Q: What does r2SCAN + SOC give for Zn$_{3}$OF$_{4}$ (Cc, monoclinic)?
A: The valence-band spin splitting is 0.00 meV and the conduction-band spin splitting is 0.00 meV.

Task: estimate the r2SCAN shifted to the HSE06 gap result for KNdS$_{2}$O$_{8}$ (P$\bar{1}$, triclinic).
Answer: refractive index in the long-wavelength limit 1.66, ε$_{∞}$ 2.77, n(589 nm) 1.68, static electronic birefringence 0.034, birefringence Δn at 589 nm 0.036 and Abbe coefficient 72

Task: estimate the DFT (r2SCAN) result for EuRb$_{2}$CsF$_{6}$ (C2/m, monoclinic).
Answer: formation energy -3.33 eV atom⁻¹

Q: What does DFT (r2SCAN) give for Sc4Cu3Au (Pmmm)?
A: The L* is 67, the a* coordinate in CIELAB color space is 9, the color parameter b* is 12 and the CIELAB chroma is 15.